At the DFT-PBE level, CoHfGe2Si2 (R3m, no. 160) (under biaxial strain of -2% in the (11-20) plane) shows a cell parameter a of 3.711 Å, a unit-cell edge length c of 23.78 Å, a mass density of 7.567 g cm⁻³, a mean nearest-neighbour distance of 2.374 Å, a minimum first-shell distance around Si of 2.212 Å and a d_max from Si to its first coordination shell of 2.709 Å. At the DFT-PBEsol level, the magnesium cadmium telluride MgCd2Te3 (Immm, no. 71) shows a cell parameter a of 4.215 Å, a unit-cell parameter b of 5.976 Å, a unit-cell edge length c of 12.73 Å, a mass density of 6.542 g cm⁻³ and a mean nearest-neighbour distance of 2.975 Å. In experiments on MnMoO4 (α, C2/m), the density is 4.05 g/cm³ (297 K, pycnometry). At the DFT (LDA) level, MnMoO4 (Cmmm) shows a cell parameter a of 6.385 Å, a unit-cell parameter b of 6.554 Å, a unit-cell edge length c of 2.783 Å, a mass density of 6.128 g cm⁻³, a mean nearest-neighbour distance of 1.883 Å and a minimum first-shell distance around Mo of 1.923 Å. At the DFT-PBE level, the aluminum gallium phosphide AlGaP2 (P-4m2, no. 115) (uniaxial [110] strain of -2.25%) shows a cell parameter a of 3.869 Å, a unit-cell edge length c of 5.540 Å, a mass density of 3.178 g cm⁻³, a mean nearest-neighbour distance of 2.378 Å, a minimum first-shell distance around Al of 2.376 Å and a d_max from Al to its first coordination shell of 2.376 Å. At the DFT (r2SCAN) level, the magnesium cadmium selenide MgCd2Se3 (P21, no. 4) (uniaxial [010] strain of +1%) shows a cell parameter a of 4.283 Å, a unit-cell parameter b of 6.978 Å, a unit-cell edge length c of 11.47 Å, a mass density of 4.795 g cm⁻³, a mean nearest-neighbour distance of 2.605 Å and a minimum first-shell distance around Cd of 2.654 Å. According to PBE+U, the barium chromium gallium oxide BaCr2Ga2O7 (C2/c, no. 15) has a cell parameter a of 14.07 Å, a unit-cell parameter b of 9.516 Å, a unit-cell edge length c of 5.896 Å and a conventional unit-cell parameter β of 103.1 degrees. At the PBE+U level, CoNa2Si2O6 (Fdd2, no. 43) shows a cell parameter a of 7.241 Å, a unit-cell parameter b of 21.71 Å and a unit-cell edge length c of 7.509 Å. At the PBE+U level, RbMgFeF6 (Imma) shows a cell parameter a of 7.286 Å, a unit-cell parameter b of 7.456 Å and a unit-cell edge length c of 10.45 Å.